First-principles data

With r2SCAN+rVV10, we obtain for CaAt2 [P-3m1] a mh* (harmonic average over directions) of 0.538 m0.
With LAK, we obtain for HfTa2C [Cmmm] (Cmmm order with 67% unlike pairs) a D(E) averaged from about 0.4 eV below to about 0.4 eV above EF of 0.431 states/eV per atom.
With rVV10, we obtain for rock-salt SnTe [Fm-3m] (-2.4% uniaxial strain along [001]) an E(ε) − E(0) of 8.146 meV/atom and a stress along the uniaxial loading direction (positive for tension) of -2.981 GPa.
Calculations on MnMoO4 (manganese(II) molybdate) [#125] with GGA-PBEsol (remark: not the ground state) yield a magnetic moment of 0.8 μB per atom.